DFT results

According to r2SCAN meta-GGA, Ba2VN3 (Cmce) has a convex hull distance ΔE_hull of 0.0 meV/atom, a cohesive energy of 5.15 eV per atom and a density of 5.52 g/cm3. At the r2SCAN meta-GGA level, Li4Au2InAl (P-4m2) shows a lightness (L*) of 94, a CIELAB a* of -4, a CIELAB b* of 15 and a chroma in the CIE L*a*b* colour space of 16. At the r2SCAN meta-GGA level, Th3Al2C2 (I4/mmm) shows a reflectivity at 450 nm of 47 %, a reflectivity at 550 nm of 56 %, a reflectivity at 633 nm of 57 % and a reflectivity at 650 nm of 57 %. At the r²SCAN+U level, Fe4OF6 (C2/c) shows a volume of 11.5 A^3/atom.